DFT results

## TaNb<sub>4</sub> (R-3m), on the lattice of TaMo4
DFT (LDA) results
calculated energy band gap: 0.00 eV

## PbB<sub>2</sub>HfSe<sub>6</sub> (R-3)
DD-RSH-CAM results
calculated energy band gap: 1.93 eV

## Tl2HgSiSe4 (I-42m)
DFT-HSE06 results
calculated energy band gap: 0.80 eV

## BiPSe<sub>2</sub>I<sub>2</sub> (Pm)
r²SCAN+D3(BJ) results
calculated energy band gap: 0.94 eV

## Mo<sub>2</sub>NiSi<sub>2</sub> (P4/mbm)
DFT-HSE06 results
calculated energy band gap: 0.00 eV

## HgMgSe<sub>2</sub> (Pmc2<sub>1</sub>)
vdW-DF3-opt1 results
calculated energy band gap: 0.60 eV

## Fe<sub>3</sub>Ge (Pm-3m), -1% uniaxial strain along [111]
PBEsol+DMFT results
calculated energy band gap: 0.00 eV

## spinel MgTi<sub>2</sub>O<sub>4</sub>
DFT-HSE06 results
calculated energy band gap: 0.00 eV

## A15 Nb3Ge (Pm-3n), -0.75% uniaxial strain along [110]
DFT-PBEsol results
calculated energy band gap: 0.00 eV
expt.: unstrained Nb3Ge (A15, Pm-3n): band gap 0 eV (a metal, no gap)

## ZrAuCuZn (F-43m)
DFT (LDA) results
calculated energy band gap: 0.00 eV

## In<sub>2</sub>GaF<sub>5</sub> (I4mm), -1% uniaxial strain along [110]
DD-RSH-CAM results
calculated energy band gap: 4.47 eV

## La2Rh2Ag (P2/m), +2.4% biaxial strain in the (001) plane
HSE12s results
calculated energy band gap: 0.00 eV

## TiVAs (P4/nmm)
SCAN results
calculated energy band gap: 0.00 eV

## YScV<sub>2</sub>O<sub>8</sub> (I-4)
mBJ results
calculated energy band gap: 3.19 eV

## BaHfP<sub>2</sub> (R-3m)
DFT-HSE06 results
calculated energy band gap: 0.00 eV

## TiPTe (Immm)
DFT-PBEsol results
calculated energy band gap: 0.00 eV

## BaFeRuO6 (P312)
DFT-HSE06 results
remark: doubtful
calculated energy band gap: 1.52 eV

## SrCu<sub>2</sub>Se<sub>2</sub> (I4/mmm), on the lattice of SrCu2S2
r²SCAN+D4 results
calculated energy band gap: 0.98 eV

## marcasite FeTe2 (Pnnm)
DFT-PBEsol results
calculated energy band gap: 0.00 eV
expt.: band gap 0.92 eV (marcasite, polycrystal, thermal gap, from data above 600 K)

## Si2S3 (R-3m), on the lattice of Ge2S3
r²SCAN+rVV10+SOC results
calculated energy band gap: 0.00 eV

## B3 BeSe
HSE06+D3(BJ) results
calculated energy band gap: 3.48 eV
expt.: band gap 4.3 eV (adamantine, 300 K)

## Na5CuO2Te (P4/mmm)
QSGW results
calculated energy band gap: 4.06 eV

## CsCl-type CoSi, -0.5% uniaxial strain along [001]
HSE12s results
calculated energy band gap: 0.00 eV

## Ca<sub>4</sub>SeSF<sub>4</sub> (C2/m)
DFT-HSE06 results
calculated energy band gap: 4.21 eV